DFT results

DFT (r2SCAN) gives a vacancy of N next to a vacancy of Si in beta-Si3N4 (P63/m) (on the N site with 3 Si neighbours at a mean 1.74 Å, net spin 0 μB at charge -1 and 1 μB at charge -2, in a metastable form at charge -2) (remark: one charge is never the lowest (negative U); this method missed its lab check) a transition level above valence band (-1/-2) of 1.76 eV and a transition level below conduction band (-1/-2) of 3.23 eV.